First-principles data

Formula & Space group & Case & Theory & Remark & Result \\
\hline
D0c Pt3Al & - & - & HSE03 & - & DOS near EF (about ±0.4 eV) 0.417 states/eV per atom \\
Sc2Fe3Si (10-10) surface & P6_3/mmc & d_slab = 8.5 Å & r2SCAN & - & net spin moment 1.05 μ_B/atom \\
BaZn2Ga6 & P4/mmm & substitutional Ge on the Ga site (10-fold site), on 1 of 24 sublattice sites & SOGGA & - & DOS near EF (about ±0.4 eV) 0.342 states/eV per atom \\
Ge6C & C2/m & As substituting for Ge (site 5 of 6), 1 in 24 & PET-OMAD-S (machine-learned potential) & - & substitutional energy 0.22 eV \\
MgLaIrSi2 & I-4m2 & - & vdW-DF2 & - & computed bandgap energy 0.00 eV \\
NiBiAsO5 & P-1 & neutral Ni-on-As antisite, 32-atom cell & HSE06 & doubtful & computed largest energy gap near the Fermi level 1.710 eV \\
InRhBr6 & C2 & two-dimensional (2D) nanosheet, 1-layer-thick film & vdW-DF-cx & - & electron affinity 4.70 eV \\
Pt5Au & P4/mmm & (110) surface, 7.9 Å film & HISS & doubtful: it includes the strain energy of another functional's geometry & E_surf 1.87 J m⁻² \\